First-principles data

## alpha-Ga4GeO8
DFT-PBE results
total magnetic moment per atom: 0.0 Bohr magnetons per atom

## Sb2B4O9 (P1, triclinic)
DFT-PBE results
total magnetic moment per atom: 0.0 Bohr magnetons per atom

## Co9H (P-3m1, trigonal)
DFT-r2SCAN results
total magnetic moment per atom: 1.6 Bohr magnetons per atom

## K2AuCrF6 (P-3m1, trigonal)
r2SCAN+U results
remark: the magnetic order is undecided
total magnetic moment per atom: 0.3 Bohr magnetons per atom

## Pd2SeS3 (Cc)
optB86b-vdW results
total magnetic moment per atom: 0.0 Bohr magnetons per atom

## Ag7O8(NO3) (Fmm2, orthorhombic)
DFT-r2SCAN results
total magnetic moment per atom: 0.0 Bohr magnetons per atom

## RbKF4 (P4/nbm, tetragonal)
PBE0 results
total magnetic moment per atom: 0.3 Bohr magnetons per atom

## W5MoC6 (P-62m, hexagonal)
DFT-r2SCAN results
total magnetic moment per atom: 0.0 Bohr magnetons per atom

## Hf2Ta2O9 (P1)
DFT-HSE06 results
total magnetic moment per atom: 0.0 Bohr magnetons per atom

## Rb3NaHf2S6 (C2/m)
DFT-r2SCAN results
total magnetic moment per atom: 0.0 Bohr magnetons per atom

## TlYSe2 (R-3m, rhombohedral)
DFT-r2SCAN results
total magnetic moment per atom: 0.0 Bohr magnetons per atom

## A15 Nb3Pb
DFT-r2SCAN results
total magnetic moment per atom: 0.1 Bohr magnetons per atom

## MnGaAl (I4/mmm)
DFT-r2SCAN results
total magnetic moment per atom: 0.0 Bohr magnetons per atom

## SrOsO4(OH)2 (P1)
DFT-r2SCAN results
total magnetic moment per atom: 0.0 Bohr magnetons per atom

## Ni2PtAl3 (P4/mmm)
DFT-r2SCAN results
total magnetic moment per atom: 0.0 Bohr magnetons per atom

## MgMn5As4 (Ima2)
DFT-r2SCAN results
total magnetic moment per atom: 0.0 Bohr magnetons per atom

## Cs2PtSb2 (Cmcm, orthorhombic)
HSEsol results
total magnetic moment per atom: 0.0 Bohr magnetons per atom

## Mo4NiSiB2 (I4/mcm, tetragonal)
DFT-PBE results
total magnetic moment per atom: 0.0 Bohr magnetons per atom

## BaMnSiO4 (P63, hexagonal)
DFT-PBE results
total magnetic moment per atom: 0.0 Bohr magnetons per atom

## AgFe3Cr2S8 (Imm2, orthorhombic)
DFT-r2SCAN results
total magnetic moment per atom: 0.7 Bohr magnetons per atom

## Cs3Mn2Fe4As6 (Immm, orthorhombic)
DFT-PBE results
total magnetic moment per atom: 0.0 Bohr magnetons per atom

## LaAsTe (I4/mmm, tetragonal)
DFT-PBE results
total magnetic moment per atom: 0.0 Bohr magnetons per atom

## ScMoN2 (P63/mmc, hexagonal)
DFT-r2SCAN results
total magnetic moment per atom: 0.0 Bohr magnetons per atom

## Np2AsTe (P4/mmm)
DFT-PBE results
total magnetic moment per atom: 2.1 Bohr magnetons per atom